Computed values

With r2SCAN, we obtain for rhombohedral V<sub>7</sub>Fe<sub>6</sub> (space group R-3m, #166) a plasma frequency of 2.79 eV, a square root of the mean-square Fermi velocity of 2.04 ×10⁵ m/s, a ρ<sub>0λ</sub> product of 14.5 ×10⁻¹⁶ Ω m², a lowest plasma frequency ω<sub>p</sub> of 2.62 eV, a plasma frequency along the direction where it is highest of 3.10 eV and a ρλ product along the best axis of 12.3 ×10⁻¹⁶ Ω m².

Calculations on trigonal Zr<sub>2</sub>PdAl<sub>6</sub> (space group P-3m1, #164) with r2SCAN yield a plasma frequency of 3.03 eV, a square root of the mean-square Fermi velocity of 5.16 ×10⁵ m/s, a ρ<sub>0λ</sub> product of 30.2 ×10⁻¹⁶ Ω m², a lowest plasma frequency ω<sub>p</sub> of 2.63 eV, a plasma frequency along the direction where it is highest of 3.69 eV and a ρλ product along the best axis of 20.7 ×10⁻¹⁶ Ω m².

Calculations on orthorhombic La<sub>2</sub>RuB<sub>10</sub> (space group Pbam, #55) with r2SCAN yield a plasma frequency of 2.16 eV, a square root of the mean-square Fermi velocity of 4.60 ×10⁵ m/s, a ρ<sub>0λ</sub> product of 50.8 ×10⁻¹⁶ Ω m², a lowest plasma frequency ω<sub>p</sub> of 1.93 eV, a plasma frequency along the direction where it is highest of 2.49 eV and a ρλ product along the best axis of 41.9 ×10⁻¹⁶ Ω m².

Calculations on SrMg2Ag3 (space group P6/mmm) with r2SCAN yield a plasma frequency of 6.26 eV, a square root of the mean-square Fermi velocity of 9.15 ×10⁵ m/s, a ρ<sub>0λ</sub> product of 12.2 ×10⁻¹⁶ Ω m², a lowest plasma frequency ω<sub>p</sub> of 5.34 eV, a plasma frequency along the direction where it is highest of 7.78 eV and a ρλ product along the best axis of 8.07 ×10⁻¹⁶ Ω m².

With r2SCAN, we obtain for orthorhombic Yb<sub>2</sub>PdGe<sub>6</sub> (space group Cmce, #64) a plasma frequency of 2.19 eV, a square root of the mean-square Fermi velocity of 2.56 ×10⁵ m/s, a ρ<sub>0λ</sub> product of 29.1 ×10⁻¹⁶ Ω m², a lowest plasma frequency ω<sub>p</sub> of 1.80 eV, a plasma frequency along the direction where it is highest of 2.62 eV and a ρλ product along the best axis of 21.3 ×10⁻¹⁶ Ω m².

Calculations on hexagonal ThCoSn (space group P-62m, #189) with r2SCAN yield a plasma frequency of 2.08 eV, a square root of the mean-square Fermi velocity of 3.63 ×10⁵ m/s, a ρ<sub>0λ</sub> product of 44.6 ×10⁻¹⁶ Ω m², a lowest plasma frequency ω<sub>p</sub> of 1.57 eV, a plasma frequency along the direction where it is highest of 2.84 eV and a ρλ product along the best axis of 23.7 ×10⁻¹⁶ Ω m².

With r2SCAN, we obtain for monoclinic Sr<sub>4</sub>Ir<sub>3</sub>C<sub>5</sub> (space group C2/m, #12) a plasma frequency of 2.22 eV, a square root of the mean-square Fermi velocity of 3.13 ×10⁵ m/s, a ρ<sub>0λ</sub> product of 33.5 ×10⁻¹⁶ Ω m², a lowest plasma frequency ω<sub>p</sub> of 0.32 eV, a plasma frequency along the direction where it is highest of 3.25 eV and a ρλ product along the best axis of 16.7 ×10⁻¹⁶ Ω m².

With r2SCAN, we obtain for Hf4C3As (space group P63/mmc) a plasma frequency of 4.11 eV, a square root of the mean-square Fermi velocity of 6.79 ×10⁵ m/s, a ρ<sub>0λ</sub> product of 20.1 ×10⁻¹⁶ Ω m², a lowest plasma frequency ω<sub>p</sub> of 1.93 eV, a plasma frequency along the direction where it is highest of 4.85 eV and a ρλ product along the best axis of 14.4 ×10⁻¹⁶ Ω m².

With r2SCAN+rVV10, we obtain for Ca6PtP2 (space group P-62m) a plasma frequency of 1.69 eV, a square root of the mean-square Fermi velocity of 2.47 ×10⁵ m/s, a ρ<sub>0λ</sub> product of 52.0 ×10⁻¹⁶ Ω m², a lowest plasma frequency ω<sub>p</sub> of 0.85 eV, a plasma frequency along the direction where it is highest of 2.66 eV and a ρλ product along the best axis of 24.7 ×10⁻¹⁶ Ω m².

With r2SCAN, we obtain for tetragonal GdCoSi<sub>3</sub> (space group I4mm, #107) a plasma frequency of 3.42 eV, a square root of the mean-square Fermi velocity of 4.91 ×10⁵ m/s, a ρ<sub>0λ</sub> product of 22.5 ×10⁻¹⁶ Ω m², a lowest plasma frequency ω<sub>p</sub> of 2.62 eV, a plasma frequency along the direction where it is highest of 3.76 eV and a ρλ product along the best axis of 19.5 ×10⁻¹⁶ Ω m².

Calculations on tetragonal BaAgO<sub>2</sub> (space group P4/mmm, #123) with r2SCAN yield a plasma frequency of 4.26 eV, a square root of the mean-square Fermi velocity of 8.85 ×10⁵ m/s, a ρ<sub>0λ</sub> product of 24.0 ×10⁻¹⁶ Ω m², a lowest plasma frequency ω<sub>p</sub> of 0.41 eV, a plasma frequency along the direction where it is highest of 5.21 eV and a ρλ product along the best axis of 16.0 ×10⁻¹⁶ Ω m².

With r2SCAN, we obtain for Ni8Au (space group I4/mmm) a plasma frequency of 6.29 eV, a square root of the mean-square Fermi velocity of 3.74 ×10⁵ m/s, a ρ<sub>0λ</sub> product of 6.82 ×10⁻¹⁶ Ω m², a lowest plasma frequency ω<sub>p</sub> of 5.99 eV, a plasma frequency along the direction where it is highest of 6.43 eV and a ρλ product along the best axis of 6.80 ×10⁻¹⁶ Ω m².

Calculations on hexagonal Gd<sub>5</sub>Sn<sub>3</sub> (space group P6<sub>3</sub>/mcm, #193) with r2SCAN yield a plasma frequency of 1.64 eV, a square root of the mean-square Fermi velocity of 3.43 ×10⁵ m/s, a ρ<sub>0λ</sub> product of 65.9 ×10⁻¹⁶ Ω m², a lowest plasma frequency ω<sub>p</sub> of 1.00 eV, a plasma frequency along the direction where it is highest of 2.47 eV and a ρλ product along the best axis of 30.7 ×10⁻¹⁶ Ω m².

Calculations on rhombohedral Ta<sub>2</sub>MnFe<sub>3</sub> (space group R-3m, #166) with r2SCAN yield a plasma frequency of 3.53 eV, a square root of the mean-square Fermi velocity of 2.97 ×10⁵ m/s, a ρ<sub>0λ</sub> product of 12.5 ×10⁻¹⁶ Ω m², a lowest plasma frequency ω<sub>p</sub> of 3.49 eV, a plasma frequency along the direction where it is highest of 3.55 eV and a ρλ product along the best axis of 12.4 ×10⁻¹⁶ Ω m².

With r2SCAN, we obtain for orthorhombic ScRh<sub>2</sub>B<sub>3</sub> (space group Cmcm, #63) a plasma frequency of 3.56 eV, a square root of the mean-square Fermi velocity of 4.46 ×10⁵ m/s, a ρ<sub>0λ</sub> product of 18.3 ×10⁻¹⁶ Ω m², a lowest plasma frequency ω<sub>p</sub> of 1.74 eV, a plasma frequency along the direction where it is highest of 5.14 eV and a ρλ product along the best axis of 9.43 ×10⁻¹⁶ Ω m².

With r2SCAN, we obtain for orthorhombic Rh<sub>5</sub>Sn<sub>3</sub> (space group Pbam, #55) a plasma frequency of 2.18 eV, a square root of the mean-square Fermi velocity of 2.03 ×10⁵ m/s, a ρ<sub>0λ</sub> product of 23.0 ×10⁻¹⁶ Ω m², a lowest plasma frequency ω<sub>p</sub> of 1.99 eV, a plasma frequency along the direction where it is highest of 2.44 eV and a ρλ product along the best axis of 20.4 ×10⁻¹⁶ Ω m².

Calculations on tetragonal Zr<sub>5</sub>VRu<sub>4</sub> (space group P4/mmm, #123) with r2SCAN yield a plasma frequency of 3.05 eV, a square root of the mean-square Fermi velocity of 4.64 ×10⁵ m/s, a ρ<sub>0λ</sub> product of 27.6 ×10⁻¹⁶ Ω m², a lowest plasma frequency ω<sub>p</sub> of 2.76 eV, a plasma frequency along the direction where it is highest of 3.19 eV and a ρλ product along the best axis of 25.0 ×10⁻¹⁶ Ω m².

With r2SCAN, we obtain for pentlandite-type Co<sub>8</sub>PdS<sub>8</sub> a plasma frequency of 2.22 eV, a square root of the mean-square Fermi velocity of 2.61 ×10⁵ m/s and a ρ<sub>0λ</sub> product of 26.9 ×10⁻¹⁶ Ω m².

With r2SCAN, we obtain for monoclinic Y<sub>4</sub>CoRh (space group C2/c, #15) a plasma frequency of 1.86 eV, a square root of the mean-square Fermi velocity of 2.43 ×10⁵ m/s, a ρ<sub>0λ</sub> product of 38.6 ×10⁻¹⁶ Ω m², a lowest plasma frequency ω<sub>p</sub> of 1.44 eV, a plasma frequency along the direction where it is highest of 2.19 eV and a ρλ product along the best axis of 29.7 ×10⁻¹⁶ Ω m².

Calculations on hexagonal Ba<sub>3</sub>Rh<sub>2</sub>ZrO<sub>9</sub> (space group P6<sub>3</sub>/mmc, #194) with r2SCAN yield a plasma frequency of 0.69 eV, a square root of the mean-square Fermi velocity of 1.06 ×10⁵ m/s, a ρ<sub>0λ</sub> product of 124 ×10⁻¹⁶ Ω m², a lowest plasma frequency ω<sub>p</sub> of 0.52 eV, a plasma frequency along the direction where it is highest of 0.93 eV and a ρλ product along the best axis of 72.9 ×10⁻¹⁶ Ω m².

Calculations on orthorhombic NbCo<sub>5</sub> (space group Cmmm, #65) with r2SCAN yield a plasma frequency of 3.84 eV, a square root of the mean-square Fermi velocity of 3.37 ×10⁵ m/s, a ρ<sub>0λ</sub> product of 13.1 ×10⁻¹⁶ Ω m², a lowest plasma frequency ω<sub>p</sub> of 2.82 eV, a plasma frequency along the direction where it is highest of 4.46 eV and a ρλ product along the best axis of 10.1 ×10⁻¹⁶ Ω m².

With r2SCAN, we obtain for monoclinic YWB<sub>3</sub> (space group P2<sub>1</sub>/m, #11) a plasma frequency of 3.67 eV, a square root of the mean-square Fermi velocity of 5.27 ×10⁵ m/s, a ρ<sub>0λ</sub> product of 20.6 ×10⁻¹⁶ Ω m², a lowest plasma frequency ω<sub>p</sub> of 3.42 eV, a plasma frequency along the direction where it is highest of 4.04 eV and a ρλ product along the best axis of 17.7 ×10⁻¹⁶ Ω m².

Calculations on La12Co6Sn (space group Im-3) with r2SCAN yield a plasma frequency of 1.73 eV, a square root of the mean-square Fermi velocity of 2.21 ×10⁵ m/s, a ρ<sub>0λ</sub> product of 41.1 ×10⁻¹⁶ Ω m² and a spin polarisation of the current of 11 %.

With r2SCAN+U, we obtain for tetragonal Ba<sub>2</sub>CuRuO<sub>6</sub> (space group I4/mmm, #139) a plasma frequency of 1.55 eV, a square root of the mean-square Fermi velocity of 1.55 ×10⁵ m/s, a ρ<sub>0λ</sub> product of 33.4 ×10⁻¹⁶ Ω m², a lowest plasma frequency ω<sub>p</sub> of 0.16 eV, a plasma frequency along the direction where it is highest of 1.90 eV and a ρλ product along the best axis of 22.4 ×10⁻¹⁶ Ω m².

With r2SCAN, we obtain for tetragonal MgPt<sub>4</sub>In<sub>3</sub> (space group I4/mmm, #139) a plasma frequency of 7.45 eV, a square root of the mean-square Fermi velocity of 11.6 ×10⁵ m/s, a ρ<sub>0λ</sub> product of 10.6 ×10⁻¹⁶ Ω m², a lowest plasma frequency ω<sub>p</sub> of 5.51 eV, a plasma frequency along the direction where it is highest of 8.25 eV and a ρλ product along the best axis of 8.52 ×10⁻¹⁶ Ω m².

Calculations on La3Pd2Zn4 (space group C2/m) with r2SCAN yield a plasma frequency of 3.75 eV, a square root of the mean-square Fermi velocity of 4.29 ×10⁵ m/s, a ρ<sub>0λ</sub> product of 16.8 ×10⁻¹⁶ Ω m², a lowest plasma frequency ω<sub>p</sub> of 3.25 eV, a plasma frequency along the direction where it is highest of 4.00 eV and a ρλ product along the best axis of 15.3 ×10⁻¹⁶ Ω m².

With r2SCAN, we obtain for orthorhombic LaNi<sub>2</sub>Zn (space group Pmmn, #59) a plasma frequency of 3.70 eV, a square root of the mean-square Fermi velocity of 4.49 ×10⁵ m/s, a ρ<sub>0λ</sub> product of 17.4 ×10⁻¹⁶ Ω m², a lowest plasma frequency ω<sub>p</sub> of 2.14 eV, a plasma frequency along the direction where it is highest of 4.65 eV and a ρλ product along the best axis of 12.0 ×10⁻¹⁶ Ω m².

Calculations on SrCu2GaSe4 (space group I-42m) with r2SCAN yield a plasma frequency of 1.95 eV, a square root of the mean-square Fermi velocity of 2.53 ×10⁵ m/s, a ρ<sub>0λ</sub> product of 37.2 ×10⁻¹⁶ Ω m², a lowest plasma frequency ω<sub>p</sub> of 1.49 eV, a plasma frequency along the direction where it is highest of 2.15 eV and a ρλ product along the best axis of 31.2 ×10⁻¹⁶ Ω m².

With r2SCAN, we obtain for SrAg4Al4 (space group I4/m) a plasma frequency of 3.31 eV, a square root of the mean-square Fermi velocity of 6.90 ×10⁵ m/s, a ρ<sub>0λ</sub> product of 33.5 ×10⁻¹⁶ Ω m², a lowest plasma frequency ω<sub>p</sub> of 2.81 eV, a plasma frequency along the direction where it is highest of 4.13 eV and a ρλ product along the best axis of 23.4 ×10⁻¹⁶ Ω m².

With r2SCAN, we obtain for cubic ZrTaAl<sub>4</sub> (space group F-43m, #216) a plasma frequency of 4.27 eV, a square root of the mean-square Fermi velocity of 5.68 ×10⁵ m/s and a ρ<sub>0λ</sub> product of 16.1 ×10⁻¹⁶ Ω m².

With r2SCAN, we obtain for monoclinic Ca<sub>3</sub>Hf<sub>2</sub>ZrAs<sub>6</sub> (space group C2/m, #12) a plasma frequency of 2.04 eV, a square root of the mean-square Fermi velocity of 5.68 ×10⁵ m/s, a ρ<sub>0λ</sub> product of 68.7 ×10⁻¹⁶ Ω m², a lowest plasma frequency ω<sub>p</sub> of 1.76 eV, a plasma frequency along the direction where it is highest of 2.18 eV and a ρλ product along the best axis of 61.3 ×10⁻¹⁶ Ω m².

With r2SCAN, we obtain for HfNbGe (space group Pnma) a plasma frequency of 3.15 eV, a square root of the mean-square Fermi velocity of 3.80 ×10⁵ m/s, a ρ<sub>0λ</sub> product of 20.2 ×10⁻¹⁶ Ω m², a lowest plasma frequency ω<sub>p</sub> of 2.65 eV, a plasma frequency along the direction where it is highest of 3.90 eV and a ρλ product along the best axis of 13.5 ×10⁻¹⁶ Ω m².